## C-type Y2O3, Sb dopant on an Y site, charge -3, spin 1/2, on the Y site with 6 O at a mean 2.28 Å, about C2 symmetry, nucleus: Y with 6 O at 2.15 to 2.36 Å, 3.67 Å from the atom with the most spin, mean of 2 alike
HSE06 results
remark: this charge is never the stable one; the isotropic part lacks core polarization
⁸⁹Y hyperfine A-tensor eigenvalue of smallest magnitude: -1.96 MHz
⁸⁹Y hyperfine A-tensor eigenvalue of second-largest magnitude: -1.98 MHz
largest-magnitude principal component of A(⁸⁹Y): -4.45 MHz